Computed values

We ran r²SCAN on Na$_{4}$ReO$_{4}$N (space group I4) and found that its net magnetic moment is 0.00 μB per atom. When (ClO$_{2}$F)$_{4}$(Cl$_{2}$) (space group P-1) is calculated with r2SCAN+rVV10, the net magnetic moment is 0.00 μB per atom. When CsCoCl$_{4}$ (space group P2$_{1}$/c) is calculated with r2SCAN+U, the net magnetic moment is 0.33 μB per atom. When NaLu$_{2}$HF$_{6}$ (space group C2) is calculated with HSE06, the net magnetic moment is 0.00 μB per atom. When SbF$_{3}$ (space group P4/mbm) is calculated with r2SCAN+D4, the net magnetic moment is 0.00 μB per atom. We ran r²SCAN on Ba3Hf2SnO9 (space group P-3m1) and found that its net magnetic moment is 0.00 μB per atom. We ran r²SCAN on TaW6Os2Ga (space group R3m) and found that its net magnetic moment is 0.00 μB per atom. We ran HSE06 on Ba$_{4}$Lu$_{2}$Ti$_{2}$O$_{11}$ (space group R32) and found that its net magnetic moment is 0.00 μB per atom. We ran r²SCAN on MnCrTeSeBr (space group Pnma) and found that its net magnetic moment is 1.60 μB per atom. When vacancy-ordered double perovskite Rb$_{2}$PdCl$_{6}$ is calculated with HSEsol, the net magnetic moment is 0.00 μB per atom. We ran r2SCAN+rVV10 on chalcopyrite LiInSe$_{2}$ and found that its net magnetic moment is 0.00 μB per atom. We ran r²SCAN on CaAu$_{2}$Be$_{2}$ (space group I4/mmm) and found that its net magnetic moment is 0.00 μB per atom. When Lu$_{2}$BeO$_{4}$ (space group I4/mmm) is calculated with HSE06, the net magnetic moment is 0.00 μB per atom. When Li$_{2}$GdAu$_{4}$ (space group I4/mmm) is calculated with GGA-PBEsol, the net magnetic moment is 1.03 μB per atom. When CrVO3(AsO4) (space group P1) is calculated with r²SCAN, the net magnetic moment is 0.00 μB per atom. When RbLiBe$_{2}$Cl$_{6}$ (space group C2/c) is calculated with GGA-PBE, the net magnetic moment is 0.00 μB per atom. When CeOsSi (space group P4/nmm) is calculated with r²SCAN, the net magnetic moment is 0.00 μB per atom. We ran r²SCAN on Zr$_{6}$BeSb$_{2}$ (space group P-62m) and found that its net magnetic moment is 0.00 μB per atom. We ran r²SCAN on Li$_{2}$MnGe (space group F-43m) and found that its net magnetic moment is 0.00 μB per atom. When KAgCl$_{2}$F (space group P4/mmm) is calculated with r²SCAN, the net magnetic moment is 0.00 μB per atom. We ran r²SCAN on NdCuSi (space group P63/mmc) (remark: 4f moments left out) and found that its net magnetic moment is 0.00 μB per atom. When BaCd$_{2}$P$_{2}$ (space group P-3m1) is calculated with r2SCAN+rVV10, the net magnetic moment is 0.00 μB per atom. We ran r²SCAN on Ca$_{5}$Mn$_{2}$O$_{8}$ (space group Immm) and found that its net magnetic moment is 0.00 μB per atom. When Rb6PtS2 (space group Immm) is calculated with r2SCAN+rVV10, the net magnetic moment is 0.00 μB per atom.